Simulation summary

Within SCAN, CsKScBiTe4 in P2/m is found to have a calculated bandgap of 1.51 eV.
Ca2ZnO3 in Immm was studied in r2SCAN, where its ΔE_f equals -2.54 eV per atom.
Within r2SCAN, GaAlN2 in Pmn21 (-1.5% equibiaxial strain in (001)) is found to have a maximum first-shell bond length around gallium of 1.945 Å and a perpendicular strain ε_⊥ along the (001) normal of 0.753 %.
NaYAs2O7 in C2 was studied in r2SCAN, where its cell volume per atom equals 14.4 Å³ per atom.
Cu2ZnHfS4 in I-42m was studied in TASK (remark: doubtful), where its hole effective mass m_h* harmonically averaged over directions equals 1.802 m_e.
Within rev-vdW-DF2, InGaAlBAs4 in I-4 is found to have a hole effective mass m_h* harmonically averaged over directions of 0.103 m_e.
Na3In3Se2S4 in C2/m was studied in r²SCAN+rVV10, where its cell volume per atom equals 21.8 Å³ per atom.
Li4SO3H4 in Pm was studied in PBEsol, where its ΔE_f equals -1.36 eV per atom.
Within r2SCAN, CdZn4Te5 in P3m1 (-1% equibiaxial strain in (0001)) (remark: without LO-TO splitting) is found to have a highest optical phonon frequency at Γ of 202 cm⁻¹.
Ca2YS3 in P-3m1 was studied in AM05, where its ΔE_f equals -2.20 eV per atom.
Within r2SCAN, Sr4As2BrI in R-3m is found to have a cell volume per atom of 34.7 Å³ per atom.
Within HSE06+D3(BJ), InSbS2Se in P21/m is found to have a ΔE_f of -0.43 eV per atom.